Simulation summary

DFT-r2SCAN gives a Zn atom (bonded to 5 O; to 4 O without the defect; 2.74 Å from the defect) at interstitial H (charge -1; as a hydroxyl; nearest metals Zn at 2.5 Å, Zn at 2.5 Å, Zn at 2.7 Å, Zn at 3.2 Å and Zn at 3.6 Å) in low-density a-InGaZnO4 model with ρ = 5.53 g·cm⁻³ (remark: not checked against measurements; a learned potential made the glass; it may ionize in a larger cell; metals trap two of the electrons, and in HSE06 such forms are almost never as stable as charge +1; includes a lasting rearrangement of the glass; without the cell's charged background, about 0.2 eV higher per unit of positive charge; with the core hole its sign may differ) a Zn 1s BE shift (initial state only) vs. mean Zn BE of the defect-free film of -0.68 eV and an initial-state zinc 1s core-electron binding energy minus that of the same atom without the defect of -0.30 eV.
r2SCAN+rVV10 gives the reaction O-SiH2(NEt2)* → O-SiH2(NHEt)* + CH2=CH2 (alkene elimination; following O-H* + SiH2(NEt2)2 → O-SiH2(NEt2)* + HNEt2; the grafted Si is bonded to one O of the surface) on hydroxylated α-cristobalite SiO2(101) with 4.9 single silanols per nm² (1.63 nm² slab cell) a Bader charge on the reacting O atom in the transition state of -1.51 e and a Bader charge on the reacting N atom in the transition state of -1.39 e.
scalar-relativistic r2SCAN predicts that an isolated pair of neutral F and Nb atoms (lowest electronic state found) has an ε_HOMO(R = 0.2 Å) of -5.22 eV, an ε_HOMO(R = 0.25 Å) of -5.42 eV, an ε_HOMO(R = 0.3 Å) of -5.62 eV, an ε_HOMO(R = 0.35 Å) of -5.55 eV, an ε_HOMO(R = 0.4 Å) of -5.24 eV and an ε_HOMO(R = 0.45 Å) of -4.94 eV.
r2SCAN ΔSCF predicts that Al on Si's site next to N on Si's site in diamond cubic Si in Fd-3m (charge 0, atom: Al with 1 N at 2.12 Å and 3 Si at 2.47 Å, part of the defect) (remark: such values missed their lab check, which had only other elements; one k-point can split like atoms by about 0.3 eV) has an Al 2p core-level binding energy shift relative to substitutional Al on the Si site in charge state -1 of 1.60 eV, an initial-state Al 2p binding-energy shift with respect to the Al_Si defect with charge -1 of 1.50 eV and a final-state contribution to the Al 2p core-level shift relative to Al on the Si site in charge state -1 of 0.10 eV.
HSE06 on r2SCAN geometries gives an In atom (neighbours O at 2.06, 2.14, 2.15, 2.16 and 2.36 Å; nearest metal Zn at 2.99 Å; 5.03 Å from the defect) at an O vacancy (charge +1; the missing O was bonded to 4 Zn; nearest metals Zn at 1.9 Å, Zn at 2.1 Å, Zn at 2.3 Å, Zn at 3.1 Å and In at 3.5 Å) in amorphous In-Ga-Zn oxide (In:Ga:Zn = 1:1:4) (remark: not checked against measurements; a learned potential made the glass; this method's Ga and In couplings were 30 to 70% too small in two measured radicals; the isotropic part lacks core polarization; this form is never the stable one in HSE06) an isotropic hyperfine constant A_iso of ¹¹⁵In of 54.8 MHz, a weakest principal hyperfine coupling to the indium-115 nucleus of 53.5 MHz, a principal hyperfine parameter A_ii of ¹¹⁵In (second largest in magnitude) of 53.8 MHz and a strongest principal hyperfine coupling to the indium-115 nucleus of 57.1 MHz.
HSE06 (partly with r2SCAN force constants) + T-matrix and Boltzmann transport gives a sodium substitutional on carbon (NaC) in 4H-SiC in P6_3mc (polytype 4H, h site, charge q = +3, relaxed off-site into a configuration resembling Na_i–V_C, free-carrier scattering omitted, defect density 1e20/cm³, temperature 300 K, relaxation-time approx.) (remark: the same calculation in r2SCAN missed its lab check on dopants that give free carriers; the defect's scattering is probably a little low; from a small supercell, whose images affect the defect strongly) a phonon frequency at 50% thermal conductivity accumulation of 2.6 THz and a phonon MFP Λ at κ_cum/κ_L = 50% of 380 nm.
DFT-HSE06 gives an O vacancy in an W(110)/amorphous HfO2/W(110) stack with 6.2 more O per nm² (mixed Hf/W site (1 Hf, 3 W), 1.4 Å from the electrode's outermost plane at interface 2, 8.8×10¹³ cm⁻²) (remark: one site in one model; not checked against measurements) an E_form (E_F = electrode Fermi level, μ referenced to molecular O2) of 4.67 eV, a ΔE(O at this site → O interstitial inside the metal electrode), negative if downhill of 5.25 eV and an interface segregation energy of O from this site, nearer interface (negative if favourable) of 0.68 eV.
a mean-field microkinetic model on rev-vdW-DF2 (worse than guessing on published processes) predicts that the thermal Ir ALD process (precursor: (1,3-cyclohexadiene)(methylcyclopentadienyl)iridium(I), reactants: O3 then H2, substrate: Ir(111)) (doses: 10 Pa for 2 s then 100 Pa for 10 s then 100 Pa for 10 s, with 5 s purges, chd: 1,3-cyclohexadiene) (remark: this model missed its lab check; the model has no sink for the precursor's carbon, so any that stays limits growth; no sign that the precursor is stable; the precursor may go on decomposing, so the real window may end far lower; the film may be impure; near this end, etching may be this functional's error) has a highest temperature of the ALD window, scanned from 50 to 400 °C of 375 °C.